| crystal | symmetry | case | theory | remark | result |
|---|---|---|---|---|---|
| baddeleyite-type hafnia | - | Cuᵢ-Y(Hf) complex | DFT-r2SCAN | - | association energy (> 0 is attractive) for Y(Hf)⁻ + Cuᵢ³⁺ -> (Y(Hf)-Cuᵢ)²⁺ 0.86 eV; association energy (> 0 is attractive) for Y(Hf)⁻ + Cuᵢ²⁺ -> (Y(Hf)-Cuᵢ)⁺ 0.60 eV; association energy (> 0 is attractive) for Y(Hf)⁻ + Cuᵢ⁺ -> (Y(Hf)-Cuᵢ)⁰ 0.34 eV; association energy (> 0 is attractive) for Y(Hf)⁻ + Cuᵢ⁻ -> (Y(Hf)-Cuᵢ)²⁻ -0.01 eV |
| tetragonal rutile stannic oxide | - | Zn(Sn)-Zn(Sn) complex | DFT-HSE06 | - | association energy (> 0 is attractive) for Zn(Sn)²⁻ + Zn(Sn)⁻ -> (Zn(Sn)-Zn(Sn))³⁻ -0.02 eV |
| low quartz (silicon dioxide) | - | V(Si)-C(Si) complex | DFT-HSE06 | C_Si–v_Si(-4) may not be converged; C_Si–v_Si can rearrange into a lower defect; v_Si(-4) may not be converged | association energy (> 0 is attractive) for C(Si)⁰ + V(Si)⁴⁻ -> (C(Si)-V(Si))⁴⁻ 0.92 eV |
| HZO | Pc | V(O)-N(O) complex, ordered alloy | PBE0 | a level of N_O–v_O may be missing | association energy (> 0 is attractive) for N(O)⁺ + V(O)²⁺ -> (N(O)-V(O))³⁺ 0.69 eV; association energy (> 0 is attractive) for N(O)⁻ + V(O)²⁺ -> (N(O)-V(O))⁺ 0.68 eV; association energy (> 0 is attractive) for N(O)⁻ + V(O)⁺ -> (N(O)-V(O))⁰ 0.39 eV; association energy (> 0 is attractive) for N(O)⁻ + V(O)⁰ -> (N(O)-V(O))⁻ 0.16 eV; association energy (> 0 is attractive) for N(O)⁻ + V(O)⁻ -> (N(O)-V(O))²⁻ -0.06 eV; association energy (> 0 is attractive) for N(O)⁻ + V(O)²⁻ -> (N(O)-V(O))³⁻ -0.12 eV |